Calculated properties

r2SCAN meta-GGA run on orthorhombic Cu₄ZrSc₂Si₄ (Immm) finished: number of 3d electrons per scandium atom in filled states = 2.0, occupied Sc 3d band center relative to the Fermi level = -2.59 eV, number of 4d electrons per zirconium atom in filled states = 3.2, occupied Zr 4d band center relative to the Fermi level = -2.61 eV, number of 3d electrons per copper atom in filled states = 9.7, occupied Cu 3d band center relative to the Fermi level = -4.08 eV
r2SCAN meta-GGA run on tetragonal Mg₅Y₄Sr (P4/mmm) finished: number of 4d electrons per yttrium atom in filled states = 2.5, occupied Y 4d band center relative to the Fermi level = -1.06 eV
r2SCAN meta-GGA run on Ba3Ag4Sn8 (C2/m) finished: number of 5p electrons per barium atom in filled states = 6.0, occupied Ba 5p band center relative to the Fermi level = -14.19 eV, number of 4d electrons per silver atom in filled states = 9.8, occupied Ag 4d band center relative to the Fermi level = -5.17 eV, number of 5s electrons per tin atom in filled states = 1.6, occupied Sn 5s band center relative to the Fermi level = -7.34 eV
r2SCAN meta-GGA run on tetragonal In₄Ag₂Sc (P4/mmm) finished: number of 5p electrons per indium atom in filled states = 2.2, occupied In 5p band center relative to the Fermi level = -3.16 eV